Task: estimate the r2SCAN ΔSCF result for the metal atom (of those within 4 Å) whose 1s level changes most at an O vacancy (charge +2) in amorphous InGaZnO_x (In/Ga/Zn molar ratio 1/4/1) (remark: not checked against measurements; a learned potential made the glass; most sites include a lasting rearrangement of the glass).
Answer: Ga 2p ΔBE spread (1σ over the 21 selected sites that are Ga) 0.42 eV and Zn 2p ΔBE spread (1σ over the 8 selected sites that are Zn) 0.39 eV

Task: estimate the r2SCAN+rVV10 result for the reaction N-GaEt2* + NH3 + NH3 → N-GaEt(NH2)* + C2H6 + NH3 (co-reactant's ligand exchange; following N-H* + GaEt3 → N-GaEt2* + C2H6; the grafted Ga is bonded to one N and one NH2 of the surface) on β-Si3N4(0001) with 6.0 NH2 and 6.0 NH per nm² (1.50 nm² cell) (remark: this method missed its lab check on barriers).
Answer: E(TS) − E(adsorbed reactants) 1.74 eV, transition state energy E_TS referenced to the non-interacting reactants 0.91 eV and ΔE‡_rev (adsorbed products → TS) 1.74 eV

Q: What does DFT-HSE06 give for an H at an O vacancy site in amorphous In Ti oxide with In and Ti in the atomic ratio 5:1 (avg. over sites) (remark: a learned potential made the glass; not checked against measurements; leaves out levels buried in the valence band, so may be too shallow; some of its traps are shallow in r2SCAN, and may ionise in a larger cell)?
A: The filled Kohn-Sham defect level relative to the conduction band minimum, charge -1 is -1.02 eV.

Q: What does PBEsol (partly with r2SCAN force constants) + T-matrix and Boltzmann transport give for the Mn_Al defect in aluminum antimonide AlSb (space group F-43m, cubic) (charge state -1, 5 unpaired electrons, free-carrier scattering neglected, defect concentration 1 × 10²⁰ cm⁻³) (remark: the same calculation in r2SCAN missed its lab check on dopants that give free carriers; the defect's scattering is probably a little low; leaves out scattering by the defect's spin or reorientation)?
A: The phonon thermal conductivity at 300 K with defect-induced force-constant changes but no mass difference is 25.6 W/mK.